Calculated properties

r²SCAN gives SrHg2Sn2 (space group C2/m, monoclinic) an elastic constant (C44) of 23.2 GPa, an elastic constant (C55) of 19.2 GPa, an elastic constant (C66) of 20.7 GPa, an elastic constant (C15) of 0.2 GPa, an elastic constant (C25) of -5.2 GPa and an elastic constant (C35) of -1.6 GPa.
r²SCAN gives Na5Pr4Si4O16F (space group I-4) a field gradient Vzz (Si) of 0.99 ×10²¹ V/m², a field gradient's asymmetry (Si) of 0.32, a field gradient Vzz (F) of -2.87 ×10²¹ V/m² and a field gradient's asymmetry (F) of 0.00.
r²SCAN gives Sn4As3P (space group P4/mmm, tetragonal) a shear modulus of 43.9 GPa, a Young's modulus of 110 GPa, a Poisson ratio of 0.25, a density of 6.53 g/cm³, a hydrostatic bulk modulus of 73.5 GPa and a universal anisotropy index of 0.52.
r²SCAN gives PdInGe (space group F-43m, cubic) a nearest neighbours (Pd–Ge) of 2.69 Å and a nearest neighbours (Pd–In) of 2.69 Å.
r²SCAN gives BaSr3Pt8 (space group R3m, rhombohedral) an electrons per atom (filled shells, Ba 5p) of 5.9, a band centre from the Fermi level (filled shells, Ba 5p) of -13.56 eV, an electrons per atom (filled shells, Pt 5d) of 9.2 and a band centre from the Fermi level (filled shells, Pt 5d) of -3.17 eV.
HSE06 gives CsCaPSe4 (space group P21/m, monoclinic) a calculated least direct gap of 2.68 eV and a calculated band gap with spin-orbit coupling of 2.56 eV.
r²SCAN gives Zr3PtC (space group Cmcm, orthorhombic) an elastic constant (C11) of 284 GPa, an elastic constant (C12) of 125 GPa, an elastic constant (C13) of 99.9 GPa, an elastic constant (C22) of 240 GPa, an elastic constant (C23) of 112 GPa and an elastic constant (C33) of 285 GPa.
r²SCAN predicts that YCuSn (space group Pnma, orthorhombic) has a field gradient Vzz (Y) of -1.61 ×10²¹ V/m², a field gradient's asymmetry (Y) of 0.56, a field gradient Vzz (Cu) of 1.39 ×10²¹ V/m², a field gradient's asymmetry (Cu) of 0.20, a quadrupole coupling size (Cu) of 7.39 MHz and a highest NQR line (Cu) of 3.72 MHz.